Simulation summary

1. 4H hexagonal LaYbO3, stress-free: PBEsol (remark: not checked against measurements; the 4H hexagonal cell is probably only metastable; the 4H hexagonal cell's phonons weren't tested) E − E_perovskite 592.0 meV per formula unit
2. 4H-type PbZrO3, at zero stress: LDA (remark: not checked against measurements; the 4H hexagonal cell's phonons weren't tested) E − E_perovskite 460.2 meV per formula unit